First-principles data

[r2SCAN meta-GGA] tetragonal Nb5H4 (#87) (remark: the crystal is unstable): decomposition energy per H2 released = -0.53 eV per molecule
[r2SCAN meta-GGA] orthorhombic ordered Sr0.5Ca0.5H2 (#62) (remark: the crystal is unstable): decomposition energy per H2 released = 1.92 eV per molecule
[r2SCAN+rVV10] NaAlH4 (I41/a): decomposition energy per H2 released = 0.31 eV per molecule
[r2SCAN meta-GGA] Na2PdH4 (I4/mmm): decomposition energy per H2 released = 0.61 eV per molecule, first-stage gravimetric H2 release capacity = 1.29 %